Calculated properties

According to HSE06, an Al-on-Ni substitution in monoclinic La2NiPtO6 (C2/m, No. 12) (1 of 4 replaced) (remark: not the ground state) has a theoretical widest band gap in the vicinity of the Fermi level of 2.236 eV, a total spin magnetic moment of the cell of 5 Bohr magnetons and a highest spin moment of any atom of 1.707 Bohr magnetons.